Calculated properties

HSE06 hybrid DFT run on ZnBe2O3 (I-4m2), temperature: 300 finished: phonon thermal conductivity in the direction of highest conductivity at 300 K from HSE06 Boltzmann transport calculations = 57.52 W/(m·K), isotropic average of κl at 300 K in the absence of isotopic disorder (HSE06 Boltzmann transport calculation) = 51.13 W/(m·K), relative contribution of four-phonon processes to the scattering of heat-carrying modes at 300 K, from the Boltzmann transport equation with HSE06 = 4.0 %, mean free path above which phonons carry half of the heat at 300 K (Boltzmann transport, HSE06) = 63.7 nm, HSE06 lattice thermal conductivity in the a direction at 300 K from the phonon BTE = 57.52 W/(m·K), HSE06 phonon thermal conductivity in the b direction at 300 K from Boltzmann transport theory = 57.52 W/(m·K)
HSE06 hybrid DFT run on MgGeN2 (No. 92) finished: phonon thermal conductivity in the direction of highest conductivity at 300 K from HSE06 Boltzmann transport calculations = 55.28 W/(m·K)
HSE06 hybrid DFT run on SnPt2O6 (No. 10), temperature: 300 finished: phonon thermal conductivity in the direction of highest conductivity at 300 K from HSE06 Boltzmann transport calculations = 92.97 W/(m·K), isotropic average of κl at 300 K in the absence of isotopic disorder (HSE06 Boltzmann transport calculation) = 43.36 W/(m·K), relative contribution of four-phonon processes to the scattering of heat-carrying modes at 300 K, from the Boltzmann transport equation with HSE06 = 4.0 %, mean free path above which phonons carry half of the heat at 300 K (Boltzmann transport, HSE06) = 158.0 nm, HSE06 lattice thermal conductivity in the a direction at 300 K from the phonon BTE = 17.17 W/(m·K), HSE06 phonon thermal conductivity in the b direction at 300 K from Boltzmann transport theory = 92.97 W/(m·K)
HSE06 hybrid DFT run on Al2ZnGeN4 (No. 31), temperature: 300 finished: phonon thermal conductivity in the direction of highest conductivity at 300 K from HSE06 Boltzmann transport calculations = 76.31 W/(m·K), isotropic average of κl at 300 K in the absence of isotopic disorder (HSE06 Boltzmann transport calculation) = 77.20 W/(m·K), relative contribution of four-phonon processes to the scattering of heat-carrying modes at 300 K, from the Boltzmann transport equation with HSE06 = 2.7 %, mean free path above which phonons carry half of the heat at 300 K (Boltzmann transport, HSE06) = 575.5 nm, HSE06 lattice thermal conductivity in the a direction at 300 K from the phonon BTE = 76.11 W/(m·K), HSE06 phonon thermal conductivity in the b direction at 300 K from Boltzmann transport theory = 63.99 W/(m·K)
HSE06 hybrid DFT run on AlLu5TeO12 (No. 5), temperature: 300 finished: phonon thermal conductivity in the direction of highest conductivity at 300 K from HSE06 Boltzmann transport calculations = 9.69 W/(m·K), isotropic average of κl at 300 K in the absence of isotopic disorder (HSE06 Boltzmann transport calculation) = 8.63 W/(m·K), relative contribution of four-phonon processes to the scattering of heat-carrying modes at 300 K, from the Boltzmann transport equation with HSE06 = 3.3 %, mean free path above which phonons carry half of the heat at 300 K (Boltzmann transport, HSE06) = 78.6 nm, HSE06 lattice thermal conductivity in the a direction at 300 K from the phonon BTE = 7.82 W/(m·K), HSE06 phonon thermal conductivity in the b direction at 300 K from Boltzmann transport theory = 9.69 W/(m·K)
HSE06 hybrid DFT run on YCuO2 (R-3m), temperature: 300 finished: phonon thermal conductivity in the direction of highest conductivity at 300 K from HSE06 Boltzmann transport calculations = 32.77 W/(m·K), isotropic average of κl at 300 K in the absence of isotopic disorder (HSE06 Boltzmann transport calculation) = 24.95 W/(m·K), relative contribution of four-phonon processes to the scattering of heat-carrying modes at 300 K, from the Boltzmann transport equation with HSE06 = 9.6 %, mean free path above which phonons carry half of the heat at 300 K (Boltzmann transport, HSE06) = 199.0 nm, HSE06 lattice thermal conductivity in the a direction at 300 K from the phonon BTE = 20.45 W/(m·K), HSE06 phonon thermal conductivity in the b direction at 300 K from Boltzmann transport theory = 20.45 W/(m·K)
HSE06 hybrid DFT run on PtCo6TiHf6CaSb7As (No. 160), temperature: 300 (remark: k-mesh untested) finished: phonon thermal conductivity in the direction of highest conductivity at 300 K from HSE06 Boltzmann transport calculations = 9.95 W/(m·K), isotropic average of κl at 300 K in the absence of isotopic disorder (HSE06 Boltzmann transport calculation) = 7.57 W/(m·K), HSE06 lattice thermal conductivity in the a direction at 300 K from the phonon BTE = 9.95 W/(m·K), HSE06 phonon thermal conductivity in the b direction at 300 K from Boltzmann transport theory = 9.95 W/(m·K), lattice thermal conductivity along the c axis at 300 K (BTE, HSE06) = 2.60 W/(m·K)
HSE06 hybrid DFT run on AlNa5KAs3 (No. 2) finished: phonon thermal conductivity in the direction of highest conductivity at 300 K from HSE06 Boltzmann transport calculations = 0.76 W/(m·K)
HSE06 hybrid DFT run on NiTeO3 (No. 62), temperature: 300 (remark: without scattering by spins) finished: phonon thermal conductivity in the direction of highest conductivity at 300 K from HSE06 Boltzmann transport calculations = 4.33 W/(m·K), isotropic average of κl at 300 K in the absence of isotopic disorder (HSE06 Boltzmann transport calculation) = 4.07 W/(m·K), HSE06 lattice thermal conductivity in the a direction at 300 K from the phonon BTE = 3.96 W/(m·K), HSE06 phonon thermal conductivity in the b direction at 300 K from Boltzmann transport theory = 4.33 W/(m·K), lattice thermal conductivity along the c axis at 300 K (BTE, HSE06) = 3.80 W/(m·K)
HSE06 hybrid DFT run on GaRbCs2OS2 (No. 14), temperature: 300 finished: phonon thermal conductivity in the direction of highest conductivity at 300 K from HSE06 Boltzmann transport calculations = 0.40 W/(m·K), isotropic average of κl at 300 K in the absence of isotopic disorder (HSE06 Boltzmann transport calculation) = 0.36 W/(m·K), relative contribution of four-phonon processes to the scattering of heat-carrying modes at 300 K, from the Boltzmann transport equation with HSE06 = 17.7 %, mean free path above which phonons carry half of the heat at 300 K (Boltzmann transport, HSE06) = 8.2 nm, HSE06 lattice thermal conductivity in the a direction at 300 K from the phonon BTE = 0.38 W/(m·K), HSE06 phonon thermal conductivity in the b direction at 300 K from Boltzmann transport theory = 0.32 W/(m·K)
HSE06 hybrid DFT run on PbRaF6 (No. 148), temperature: 300 finished: phonon thermal conductivity in the direction of highest conductivity at 300 K from HSE06 Boltzmann transport calculations = 1.09 W/(m·K), isotropic average of κl at 300 K in the absence of isotopic disorder (HSE06 Boltzmann transport calculation) = 0.98 W/(m·K), relative contribution of four-phonon processes to the scattering of heat-carrying modes at 300 K, from the Boltzmann transport equation with HSE06 = 23.1 %, mean free path above which phonons carry half of the heat at 300 K (Boltzmann transport, HSE06) = 2.7 nm, HSE06 lattice thermal conductivity in the a direction at 300 K from the phonon BTE = 0.93 W/(m·K), HSE06 phonon thermal conductivity in the b direction at 300 K from Boltzmann transport theory = 0.93 W/(m·K)
HSE06 hybrid DFT run on Ga2Co2GeO8 (No. 12), temperature: 300 finished: phonon thermal conductivity in the direction of highest conductivity at 300 K from HSE06 Boltzmann transport calculations = 47.96 W/(m·K), isotropic average of κl at 300 K in the absence of isotopic disorder (HSE06 Boltzmann transport calculation) = 29.27 W/(m·K), relative contribution of four-phonon processes to the scattering of heat-carrying modes at 300 K, from the Boltzmann transport equation with HSE06 = 5.3 %, mean free path above which phonons carry half of the heat at 300 K (Boltzmann transport, HSE06) = 126.6 nm, HSE06 lattice thermal conductivity in the a direction at 300 K from the phonon BTE = 16.71 W/(m·K), HSE06 phonon thermal conductivity in the b direction at 300 K from Boltzmann transport theory = 47.96 W/(m·K)
HSE06 hybrid DFT run on NiKO2 (No. 12), temperature: 300 (remark: without scattering by spins) finished: phonon thermal conductivity in the direction of highest conductivity at 300 K from HSE06 Boltzmann transport calculations = 13.68 W/(m·K), isotropic average of κl at 300 K in the absence of isotopic disorder (HSE06 Boltzmann transport calculation) = 6.06 W/(m·K), HSE06 lattice thermal conductivity in the a direction at 300 K from the phonon BTE = 2.62 W/(m·K), HSE06 phonon thermal conductivity in the b direction at 300 K from Boltzmann transport theory = 1.45 W/(m·K), lattice thermal conductivity along the c axis at 300 K (BTE, HSE06) = 13.68 W/(m·K)
HSE06 hybrid DFT run on ordered Ga0.5Al0.5F3 (No. 148), temperature: 300 finished: phonon thermal conductivity in the direction of highest conductivity at 300 K from HSE06 Boltzmann transport calculations = 10.34 W/(m·K), isotropic average of κl at 300 K in the absence of isotopic disorder (HSE06 Boltzmann transport calculation) = 8.73 W/(m·K), relative contribution of four-phonon processes to the scattering of heat-carrying modes at 300 K, from the Boltzmann transport equation with HSE06 = 9.3 %, mean free path above which phonons carry half of the heat at 300 K (Boltzmann transport, HSE06) = 9.5 nm, HSE06 lattice thermal conductivity in the a direction at 300 K from the phonon BTE = 7.90 W/(m·K), HSE06 phonon thermal conductivity in the b direction at 300 K from Boltzmann transport theory = 7.90 W/(m·K)
HSE06 hybrid DFT run on spinel In2MnO4, temperature: 300 (remark: without scattering by spins) finished: phonon thermal conductivity in the direction of highest conductivity at 300 K from HSE06 Boltzmann transport calculations = 19.18 W/(m·K), isotropic average of κl at 300 K in the absence of isotopic disorder (HSE06 Boltzmann transport calculation) = 19.19 W/(m·K), HSE06 lattice thermal conductivity in the a direction at 300 K from the phonon BTE = 19.18 W/(m·K), HSE06 phonon thermal conductivity in the b direction at 300 K from Boltzmann transport theory = 19.18 W/(m·K), lattice thermal conductivity along the c axis at 300 K (BTE, HSE06) = 19.18 W/(m·K)
HSE06 hybrid DFT run on 2H-ZnS, temperature: 300 finished: phonon thermal conductivity in the direction of highest conductivity at 300 K from HSE06 Boltzmann transport calculations = 37.40 W/(m·K), isotropic average of κl at 300 K in the absence of isotopic disorder (HSE06 Boltzmann transport calculation) = 39.43 W/(m·K), relative contribution of four-phonon processes to the scattering of heat-carrying modes at 300 K, from the Boltzmann transport equation with HSE06 = 20.0 %, mean free path above which phonons carry half of the heat at 300 K (Boltzmann transport, HSE06) = 374.4 nm, HSE06 lattice thermal conductivity in the a direction at 300 K from the phonon BTE = 35.56 W/(m·K), HSE06 phonon thermal conductivity in the b direction at 300 K from Boltzmann transport theory = 35.56 W/(m·K) [experimental value: ZnS (wurtzite, P63mc): thermal conductivity = 27 W/(m K) (in the basal plane)]
HSE06 hybrid DFT run on Be2B2O5 (No. 4), temperature: 300 finished: phonon thermal conductivity in the direction of highest conductivity at 300 K from HSE06 Boltzmann transport calculations = 104.19 W/(m·K), isotropic average of κl at 300 K in the absence of isotopic disorder (HSE06 Boltzmann transport calculation) = 78.93 W/(m·K), relative contribution of four-phonon processes to the scattering of heat-carrying modes at 300 K, from the Boltzmann transport equation with HSE06 = 2.1 %, mean free path above which phonons carry half of the heat at 300 K (Boltzmann transport, HSE06) = 153.0 nm, HSE06 lattice thermal conductivity in the a direction at 300 K from the phonon BTE = 65.74 W/(m·K), HSE06 phonon thermal conductivity in the b direction at 300 K from Boltzmann transport theory = 104.19 W/(m·K)
HSE06 hybrid DFT run on Y2O2Se (P-3m1), temperature: 300 finished: phonon thermal conductivity in the direction of highest conductivity at 300 K from HSE06 Boltzmann transport calculations = 14.75 W/(m·K), isotropic average of κl at 300 K in the absence of isotopic disorder (HSE06 Boltzmann transport calculation) = 14.71 W/(m·K), relative contribution of four-phonon processes to the scattering of heat-carrying modes at 300 K, from the Boltzmann transport equation with HSE06 = 5.1 %, mean free path above which phonons carry half of the heat at 300 K (Boltzmann transport, HSE06) = 36.9 nm, HSE06 lattice thermal conductivity in the a direction at 300 K from the phonon BTE = 14.75 W/(m·K), HSE06 phonon thermal conductivity in the b direction at 300 K from Boltzmann transport theory = 14.75 W/(m·K)
HSE06 hybrid DFT run on Cu3TlO2 (No. 139) finished: phonon thermal conductivity in the direction of highest conductivity at 300 K from HSE06 Boltzmann transport calculations = 0.58 W/(m·K)
HSE06 hybrid DFT run on norbergite-type Al3BO6, temperature: 300 finished: phonon thermal conductivity in the direction of highest conductivity at 300 K from HSE06 Boltzmann transport calculations = 17.51 W/(m·K), isotropic average of κl at 300 K in the absence of isotopic disorder (HSE06 Boltzmann transport calculation) = 14.78 W/(m·K), relative contribution of four-phonon processes to the scattering of heat-carrying modes at 300 K, from the Boltzmann transport equation with HSE06 = 3.4 %, mean free path above which phonons carry half of the heat at 300 K (Boltzmann transport, HSE06) = 37.6 nm, HSE06 lattice thermal conductivity in the a direction at 300 K from the phonon BTE = 17.51 W/(m·K), HSE06 phonon thermal conductivity in the b direction at 300 K from Boltzmann transport theory = 12.57 W/(m·K)
HSE06 hybrid DFT run on IrCuO2 (No. 166), temperature: 300 finished: phonon thermal conductivity in the direction of highest conductivity at 300 K from HSE06 Boltzmann transport calculations = 118.50 W/(m·K), isotropic average of κl at 300 K in the absence of isotopic disorder (HSE06 Boltzmann transport calculation) = 109.80 W/(m·K), relative contribution of four-phonon processes to the scattering of heat-carrying modes at 300 K, from the Boltzmann transport equation with HSE06 = 11.8 %, mean free path above which phonons carry half of the heat at 300 K (Boltzmann transport, HSE06) = 193.4 nm, HSE06 lattice thermal conductivity in the a direction at 300 K from the phonon BTE = 118.50 W/(m·K), HSE06 phonon thermal conductivity in the b direction at 300 K from Boltzmann transport theory = 118.50 W/(m·K)
HSE06 hybrid DFT run on Be2PN3 (No. 62) finished: phonon thermal conductivity in the direction of highest conductivity at 300 K from HSE06 Boltzmann transport calculations = 109.75 W/(m·K)
HSE06 hybrid DFT run on Ta6Mg3O11 (No. 164), temperature: 300 finished: phonon thermal conductivity in the direction of highest conductivity at 300 K from HSE06 Boltzmann transport calculations = 19.69 W/(m·K), isotropic average of κl at 300 K in the absence of isotopic disorder (HSE06 Boltzmann transport calculation) = 18.26 W/(m·K), relative contribution of four-phonon processes to the scattering of heat-carrying modes at 300 K, from the Boltzmann transport equation with HSE06 = 1.7 %, mean free path above which phonons carry half of the heat at 300 K (Boltzmann transport, HSE06) = 155.0 nm, HSE06 lattice thermal conductivity in the a direction at 300 K from the phonon BTE = 19.69 W/(m·K), HSE06 phonon thermal conductivity in the b direction at 300 K from Boltzmann transport theory = 19.69 W/(m·K)
HSE06 hybrid DFT run on FeBa2SbO6 (No. 225), temperature: 300 (remark: without scattering by spins) finished: phonon thermal conductivity in the direction of highest conductivity at 300 K from HSE06 Boltzmann transport calculations = 6.13 W/(m·K), isotropic average of κl at 300 K in the absence of isotopic disorder (HSE06 Boltzmann transport calculation) = 6.16 W/(m·K), HSE06 lattice thermal conductivity in the a direction at 300 K from the phonon BTE = 6.13 W/(m·K), HSE06 phonon thermal conductivity in the b direction at 300 K from Boltzmann transport theory = 6.13 W/(m·K), lattice thermal conductivity along the c axis at 300 K (BTE, HSE06) = 6.13 W/(m·K)
HSE06 hybrid DFT run on SnGa4O8 (No. 12) finished: phonon thermal conductivity in the direction of highest conductivity at 300 K from HSE06 Boltzmann transport calculations = 19.43 W/(m·K)
HSE06 hybrid DFT run on cristobalite-like BPO4, temperature: 300 finished: phonon thermal conductivity in the direction of highest conductivity at 300 K from HSE06 Boltzmann transport calculations = 52.59 W/(m·K), isotropic average of κl at 300 K in the absence of isotopic disorder (HSE06 Boltzmann transport calculation) = 49.81 W/(m·K), relative contribution of four-phonon processes to the scattering of heat-carrying modes at 300 K, from the Boltzmann transport equation with HSE06 = 10.0 %, mean free path above which phonons carry half of the heat at 300 K (Boltzmann transport, HSE06) = 44.3 nm, HSE06 lattice thermal conductivity in the a direction at 300 K from the phonon BTE = 52.59 W/(m·K), HSE06 phonon thermal conductivity in the b direction at 300 K from Boltzmann transport theory = 52.59 W/(m·K)
HSE06 hybrid DFT run on AlSiAsO5 (No. 15), temperature: 300 finished: phonon thermal conductivity in the direction of highest conductivity at 300 K from HSE06 Boltzmann transport calculations = 7.14 W/(m·K), isotropic average of κl at 300 K in the absence of isotopic disorder (HSE06 Boltzmann transport calculation) = 5.69 W/(m·K), relative contribution of four-phonon processes to the scattering of heat-carrying modes at 300 K, from the Boltzmann transport equation with HSE06 = 20.3 %, mean free path above which phonons carry half of the heat at 300 K (Boltzmann transport, HSE06) = 11.9 nm, HSE06 lattice thermal conductivity in the a direction at 300 K from the phonon BTE = 6.33 W/(m·K), HSE06 phonon thermal conductivity in the b direction at 300 K from Boltzmann transport theory = 7.14 W/(m·K)
HSE06 hybrid DFT run on HfCaO3 (No. 148), temperature: 300 finished: phonon thermal conductivity in the direction of highest conductivity at 300 K from HSE06 Boltzmann transport calculations = 10.11 W/(m·K), isotropic average of κl at 300 K in the absence of isotopic disorder (HSE06 Boltzmann transport calculation) = 9.33 W/(m·K), relative contribution of four-phonon processes to the scattering of heat-carrying modes at 300 K, from the Boltzmann transport equation with HSE06 = 3.6 %, mean free path above which phonons carry half of the heat at 300 K (Boltzmann transport, HSE06) = 75.2 nm, HSE06 lattice thermal conductivity in the a direction at 300 K from the phonon BTE = 10.11 W/(m·K), HSE06 phonon thermal conductivity in the b direction at 300 K from Boltzmann transport theory = 10.11 W/(m·K)
HSE06 hybrid DFT run on WO2 (No. 225), temperature: 300 (remark: without scattering by spins) finished: phonon thermal conductivity in the direction of highest conductivity at 300 K from HSE06 Boltzmann transport calculations = 43.86 W/(m·K), isotropic average of κl at 300 K in the absence of isotopic disorder (HSE06 Boltzmann transport calculation) = 44.51 W/(m·K), HSE06 lattice thermal conductivity in the a direction at 300 K from the phonon BTE = 43.86 W/(m·K), HSE06 phonon thermal conductivity in the b direction at 300 K from Boltzmann transport theory = 43.86 W/(m·K), lattice thermal conductivity along the c axis at 300 K (BTE, HSE06) = 43.86 W/(m·K)
HSE06 hybrid DFT run on AlLiGe2Si5As2 (No. 156), temperature: 300 finished: phonon thermal conductivity in the direction of highest conductivity at 300 K from HSE06 Boltzmann transport calculations = 34.92 W/(m·K), isotropic average of κl at 300 K in the absence of isotopic disorder (HSE06 Boltzmann transport calculation) = 25.85 W/(m·K), relative contribution of four-phonon processes to the scattering of heat-carrying modes at 300 K, from the Boltzmann transport equation with HSE06 = 8.3 %, mean free path above which phonons carry half of the heat at 300 K (Boltzmann transport, HSE06) = 92.8 nm, HSE06 lattice thermal conductivity in the a direction at 300 K from the phonon BTE = 34.92 W/(m·K), HSE06 phonon thermal conductivity in the b direction at 300 K from Boltzmann transport theory = 34.92 W/(m·K)
HSE06 hybrid DFT run on Ac2O4 (No. 12), temperature: 300 finished: phonon thermal conductivity in the direction of highest conductivity at 300 K from HSE06 Boltzmann transport calculations = 9.45 W/(m·K), isotropic average of κl at 300 K in the absence of isotopic disorder (HSE06 Boltzmann transport calculation) = 8.06 W/(m·K), relative contribution of four-phonon processes to the scattering of heat-carrying modes at 300 K, from the Boltzmann transport equation with HSE06 = 6.5 %, mean free path above which phonons carry half of the heat at 300 K (Boltzmann transport, HSE06) = 36.8 nm, HSE06 lattice thermal conductivity in the a direction at 300 K from the phonon BTE = 9.16 W/(m·K), HSE06 phonon thermal conductivity in the b direction at 300 K from Boltzmann transport theory = 8.72 W/(m·K)
HSE06 hybrid DFT run on WY2N4 (No. 62), temperature: 300 finished: phonon thermal conductivity in the direction of highest conductivity at 300 K from HSE06 Boltzmann transport calculations = 9.56 W/(m·K), isotropic average of κl at 300 K in the absence of isotopic disorder (HSE06 Boltzmann transport calculation) = 7.82 W/(m·K), relative contribution of four-phonon processes to the scattering of heat-carrying modes at 300 K, from the Boltzmann transport equation with HSE06 = 3.3 %, mean free path above which phonons carry half of the heat at 300 K (Boltzmann transport, HSE06) = 72.3 nm, HSE06 lattice thermal conductivity in the a direction at 300 K from the phonon BTE = 5.13 W/(m·K), HSE06 phonon thermal conductivity in the b direction at 300 K from Boltzmann transport theory = 8.61 W/(m·K)